PET-MAD-S 1.6 (machine-learned potential) gives Hf₂TiNbN₄ [#10] a volume of 10.9 Å³ per atom. DFT-PBE gives TiWRu₃Ni₃ [#25] (+3% biaxial strain parallel to (100)) a volume of 13.4 Å³ per atom. DFT-r2SCAN predicts that Li2CoV3O10 [Pm] has a computed gap between filled and empty bands at the mesh's k-points, which can be wider than the band gap (0 if under 0.1 eV) of 0.57 eV. DFT-r2SCAN predicts that SiC [P3m1] has a computed smallest direct gap of 3.317 eV. In experiments on SiC (cubic, F-43m), the smallest direct gap is 6.0 eV (300 K).